First-principles data

Compound, System, Theory, Remark, Result
"dissociation of aqueous [Fe(C6H4O2)(H2O)4] into [Fe(C6H4O2)(OH)(H2O)2]⁻, H⁺ and H2O", "ligand, in any protonation state: catecholate", ωB97M-V/SMD//B3LYP-D4 with no outer waters and a literature proton hydration energy, this method missed its lab check; the method's mean absolute error on like measurements is 4.1 log units, pKa at 25 °C 9.8; standard Gibbs energy of reaction at 25 °C 56.1 kJ/mol
ionization equilibrium [Au(C2O4)(H2O)]⁻ ⇌ H⁺ + [Au(C2O4)(OH)]²⁻ in water, "ligand, in any protonation state: oxalate", ωB97M-V/SMD//B3LYP-D4 with 12 explicit outer waters plus a DLPNO-CCSD(T) correction found without them, the same calculation in ωB97M-V/SMD missed its lab check; the method's mean absolute error on like measurements is 1.9 log units, pKa at 25 °C 8.0